Computed values

When Hf3VO8 (Immm, #71) is calculated with AM05, the density of states within about 0.4 eV of the Fermi energy is 0.300 states/eV per atom, the spin polarization near the Fermi level is 98.58 % and the largest on-site spin moment is 0.987 μB. We ran HSE06 on ordered Y3GeTe1.5Se0.5 (C2, #5) and found that its density of states within about 0.4 eV of the Fermi energy is 0.281 states/eV per atom and its E_mix (ref. Y3GeTe2 and Y3GeSe2, both Immm) is 10.97 meV atom⁻¹. When Sc5FeTe6 (P-31m) is calculated with HSE06, the density of states within about 0.4 eV of the Fermi energy is 0.422 states/eV per atom, the spin polarization near the Fermi level is -5.19 % and the largest on-site spin moment is 2.905 μB. When rock-salt ZrC (Fm-3m) is calculated with AM05, the density of states within about 0.4 eV of the Fermi energy is 0.159 states/eV per atom. When ordered Zr0.75Ti0.25VGe (I4mm, #107) is calculated with PBEsol, the density of states within about 0.4 eV of the Fermi energy is 0.528 states/eV per atom, the Voigt–Reuss–Hill shear modulus is 69.38 GPa, the E_Hill is 182.0 GPa, the C11 is 347.8 GPa, the C12 is 34.81 GPa and the C13 is 92.07 GPa. We ran HSE06 on NiWS4 (P2/c, #13) (remark: doubtful: a missing or small moment may come from starting with too little spin, or none) and found that its density of states within about 0.4 eV of the Fermi energy is 0.404 states/eV per atom. When Ir6SnPb5 (R32, #155) is calculated with r2SCAN, the density of states within about 0.4 eV of the Fermi energy is 0.501 states/eV per atom, the highest Γ-point phonon frequency of the simulation cell is 177.8 cm^-1 and the E_mix (ref. IrSn and IrPb, both P63/mmc) is -0.155 meV atom⁻¹. When ordered Ba1.5Ca0.5SnBi (Fmmm, #69) is calculated with HSE06, the density of states within about 0.4 eV of the Fermi energy is 0.430 states/eV per atom and the highest Γ-point phonon frequency of the simulation cell is 135.5 cm^-1. We ran rMS-RPBEl on ordered ThSi0.5Ge0.5Se (Immm, #71) and found that its density of states within about 0.4 eV of the Fermi energy is 0.205 states/eV per atom. We ran r2SCAN+SOC on SrAgF4 (I4/mcm) (on the lattice of CaAgF4) and found that its density of states within about 0.4 eV of the Fermi energy is 0.458 states/eV per atom. When B2 MgSc (Pm-3m) is calculated with r2SCAN-L, the density of states within about 0.4 eV of the Fermi energy is 1.055 states/eV per atom. We ran rev-vdW-DF2 on Cu3AsS4 (Pmn21) and found that its density of states within about 0.4 eV of the Fermi energy is 0.197 states/eV per atom.